DFT results

hexagonal MnNi6Ga (space group P-6m2, no. 187) / WC / density of states N(E) averaged over approximately EF ± 0.4 eV 1.132 states/eV per atom / spin polarisation near the Fermi level -3.05 % / largest on-site spin moment 2.989 μB
hexagonal Mg3PdAl3SnGe (space group P-6, no. 174) / r2SCAN / ρ_calc 4.455 g cm⁻³ / nearest-neighbor distance averaged over all atoms 2.666 Å / a-axis lattice constant 6.929 Å / lattice parameter c 4.049 Å / average distance between Ge and its 9 nearest neighbours 2.796 Å / average distance between Sn and its 9 nearest neighbours 2.936 Å
monoclinic CaPt3B (space group Pm, no. 6), neutral native B interstitial, 30 atoms per supercell / r²SCAN+SOC / density of states N(E) averaged over approximately EF ± 0.4 eV 0.259 states/eV per atom
Ba6Mg2In (space group Fmmm), (001) surface, 9.1 Å film / r2SCAN (remark: doubtful) / density of states N(E) averaged over approximately EF ± 0.2 eV 1.150 states/eV per atom
Y3PSe2, (10-10)-oriented slab, ~14 Å thick ({211} of the parent cubic lattice), outermost Y replaced by In / MS-B86bl / E_vac − EF 3.97 eV
trigonal BaBePH (space group P3m1, no. 156), (11-20) slab, d_slab = 6.0 Å / vdW-DF3-opt1 (remark: doubtful: it includes the strain energy of another functional's geometry) / surface energy per unit area 0.79 J/m^2
tetragonal SrLa2S2F4 (space group I4/mmm, no. 139), (100) slab, d_slab = 6.0 Å / HSE06 / calculated minimum direct band gap 2.410 eV
trigonal Sc3Ru2In3 (space group P31m, no. 157), neutral Sc vacancy, 24-atom cell, chemical potentials of the pure elements / PBEsol / energy of formation 3.32 eV
monoclinic W3Pt11 (space group Pm, no. 6) / rMS-RPBEl / density of states N(E) averaged over approximately EF ± 0.4 eV 0.703 states/eV per atom
monoclinic MgPt2Si2 (space group C2/m, no. 12), (010) slab, d_slab = 13.7 Å / WC / density of states N(E) averaged over approximately EF ± 0.2 eV 0.321 states/eV per atom
monoclinic In3GaS4 (space group Pm, no. 6), substitutional Te impurity at the S site (site 4 of 4), 1 in every 16 substituted / r2SCAN / substitution energy E_sub 1.02 eV
cubic Laves phase YbAl2, neutral Al vacancy, 24 atoms per supercell / PBEsol (remark: doubtful: the average over energy may be far from the value at the Fermi level itself, and can even change the other way) / density of states N(E) averaged over approximately EF ± 0.4 eV 3.145 states/eV per atom
Mo2SSe2Te (space group P3m1), neutral Mo vacancy (next to 3 S and 3 Se), 24-atom cell / r²SCAN+rVV10 / mean outward NN displacement Δr around the defect 0.028 Å / maximum atomic displacement in the host lattice 0.130 Å
orthorhombic Ba2Pb (space group Pnma, no. 62), (001) slab, d_slab = 10.6 Å / HSE06 / calculated electronic band gap 0.00 eV
Ge4Si (space group I41/amd), (101) surface, 11.8 Å film, hydrogen-capped / PBEsol / E_vac − E_VBM 4.34 eV
hexagonal Ta4C2SbAs (space group P-6m2, no. 187), substitutional Al impurity at the As site, 1 in every 4 substituted / r2SCAN / substitution energy E_sub 1.60 eV
monoclinic LaN2 (space group C2/c, no. 15), (010) slab, d_slab = 6.1 Å / PBEsol / density of states N(E) averaged over approximately EF ± 0.2 eV 0.537 states/eV per atom
monoclinic PtS2Cl2 (space group C2/m, no. 12), two-dimensional structure, 4L / HSE06+D3 / EA 6.00 eV
B3 BeTe, substitutional As impurity at the Be site, 1 in every 27 substituted / r2SCAN (remark: doubtful) / net magnetic moment of the simulation cell (spin only) 0.500 μB / largest on-site spin moment 0.160 μB
TaWS4 (space group P-6m2), V substituting for W, 1 in 4 / r²SCAN+D3(BJ) / a-axis lattice constant 3.252 Å / lattice parameter c 12.21 Å / avg. dopant–NN distance (6 neighbors) 2.376 Å / change in average atomic volume -0.181 %
tetragonal CaMgTe2Mo2O12 (space group P-4, no. 81) / rev-vdW-DF2 / mean atomic volume 13.7 Å^3/atom
monoclinic HfSnS3Te (space group Cm, no. 8), neutral S antisite on the Te site (next to 3 Hf), 24 atoms per supercell / r²SCAN+D3(BJ)-ATM / density of states N(E) averaged over approximately EF ± 0.4 eV 0.061 states/eV per atom
CoPd5 (space group Cmmm), (100) surface, 7.6 Å film / r2SCAN / surface energy per unit area 1.74 J/m^2
ZrCoPt2 (space group I4/mmm), neutral Zr vacancy, 36-atom cell / r²SCAN+rVV10 / density of states N(E) averaged over approximately EF ± 0.4 eV 0.505 states/eV per atom / spin polarisation near the Fermi level -28.13 % / net magnetic moment of the simulation cell (spin only) 16.43 μB / largest on-site spin moment 2.070 μB